DFT results

A neutral Bi vacancy (site 2 of 2) in a sheet of GeBi2Te4 (under +1% of biaxial strain in its plane, 28-atom cell) was studied in DFT (PBEsol) (remark: doubtful: the moment doesn't fit the electron count, so bands are partly filled on this k-mesh), where its calculated largest eigenvalue gap in the neighborhood of the Fermi level equals 0.602 eV and its calculated energy gap between occupied and unoccupied states equals 0.000 eV.